DFT-LDA gives the Pt(Cu) defect in stannite Cu₂HgGeS₄ (substitution level 1/8) (remark: doubtful: it includes the strain energy of another functional's geometry) a substitutional energy of 1.47 eV.

r2SCAN-L predicts that Y₆PdBi₂ intermetallic [P31m] has a density of states within about 0.4 eV of the Fermi energy of 1.208 states/eV per atom.

DFT (r2SCAN) gives the (010) surface of Hf₅TaC₆ (hafnium tantalum carbide) [C2/m] (film 9.7 angstroms in thickness) a workfunction of 3.25 eV.

vdW-DF2 predicts that the Hf(Y) defect (site 3 of 4) in Y₄CuSn₈ intermetallic [Pmm2] (substitution level 1/8) has a density of states within about 0.4 eV of the Fermi energy of 0.368 states/eV per atom.

r2SCAN+SOC predicts that the Vac(Au) (q = 0) defect (site 6 of 7) in Pt₂Au₁₃ intermetallic [P1̄] (30-atom supercell, Au-rich conditions) (remark: doubtful: it includes the strain energy of another functional's geometry) has an E_f of 0.72 eV.

hybrid DFT (HSE06) predicts that Sr₂TaO₄ (strontium tantalum oxide) [I4/mmm] (remark: doubtful: it includes the strain energy of another functional's geometry) has a formation energy from the elements of -2.84 eV/atom.

hybrid DFT (HSE06) predicts that the Cl(C) defect in Zr₃AlC₂ MAX phase (substitution level 1/12) has a density of states within about 0.4 eV of the Fermi energy of 0.269 states/eV per atom.

MACE-MPA-0 (machine-learned potential) predicts that the Vac(Ti) (q = 0) defect (site 2 of 2) in Ti₆ZnBi intermetallic [P6̄m2] (24-atom supercell, referenced to the pure elements) has an E_f of 1.39 eV.

hybrid DFT (HSE06) gives the Pb(In) defect in B2 RhIn (substitution level 1/16) a density of states within about 0.4 eV of the Fermi energy of 0.453 states/eV per atom.

SOGGA11 gives the Pd(Ga) (q = 0) defect (next to 3 Ga and 2 Pd) in BaPdGa₆ intermetallic [P4/mmm] (32-atom supercell, referenced to the pure elements) (remark: doubtful: it includes the strain energy of another functional's geometry) an E_f of 0.03 eV.

DFT-LDA predicts that the (112̄0) surface of TiV₂NiSi₂ (titanium vanadium nickel silicide) [R3̄m] (film 7.4 angstroms in thickness) has a density of states within about 0.2 eV of the Fermi energy of 1.072 states/eV per atom.

DFT (r2SCAN) gives the (100) surface of BeZn3Te4 [I-42m] (11.9 Å film) a VBM depth below vacuum of 5.68 eV.

hybrid DFT (HSE06) predicts that the (100) surface of Ba2SnBi2 [Cmc21] (4.7 Å film) has a surface energy γ of 0.44 J/m2.

PET-MAD-S 1.6+D3(BJ) (machine-learned potential) gives InSiS₃ [P3̄1m] a second-order elastic constant C44 of 7.98 GPa and a Poisson's ratio (Hill) of 0.267.

HSE12s predicts that the (001) surface of Pt₂Pd₅ intermetallic [C2/m] (film 12.2 angstroms in thickness) has a workfunction of 4.95 eV.

DFT (PBEsol) predicts that a neutral Sb-on-Ti antisite in TiNi9Sb2 [P4/mmm] (48-atom cell) has a density of states within about 0.4 eV of the Fermi energy of 0.669 states/eV per atom.